Simulation summary

crystal, case, theory, remark, log10 of the uptake selectivity for Mo(110) over Si3N4 (ratio of rates) at 250 °C, log10 of the uptake selectivity for Mo(110) over Si3N4 (ratio of rates) at 400 °C, log10 of the uptake selectivity for Mo(110) over Si3N4 (ratio of rates) at 550 °C
bare Mo(110) versus amorphous Si3N4 with 4.3 NH2 and 4.3 NH per nm², "initial uptake of MoCl5 after the inhibitor N,N-dimethylaniline (100 Pa; a layer with a one-molecule gap in each cell wherever it stays), precursor gas at 10 Pa", transition-state theory on r2SCAN+rVV10 (no better than guessing on published processes), "this method missed its lab check on sticking probabilities; first steps on ideal surfaces, not a film's selectivity; one patch of a glass that a learned potential made; the slab has a lower form; this approach missed its lab check on selectivity; uptake on Mo(110) may be too high; uptake on Si3N4 may be too high", 0.0, 0.1, 0.5